First-principles data

Sr2TiFeO6 in Fm-3m, No. 225, Ba incorporated on the Sr sublattice (Ba_{Sr}), 1 of 8 replaced by r2SCAN => energy of substitution 0.41 eV
CaC2-II, P incorporated on the C sublattice (P_{C}), 1 of 16 replaced by r²SCAN+rVV10 (remark: doubtful: it includes the strain energy of another functional's geometry) => energy of substitution 1.16 eV
WMoSe2Te2 in P-6m2, No. 187, Ta incorporated on the W sublattice (Ta_{W}), 1 of 4 replaced by PBE (remark: doubtful: it includes the strain energy of another functional's geometry) => energy of substitution -1.08 eV
cubic SrSi2, Al incorporated on the Si sublattice (Al_{Si}), 1 of 16 replaced by LDA (remark: doubtful: it includes the strain energy of another functional's geometry) => energy of substitution 0.18 eV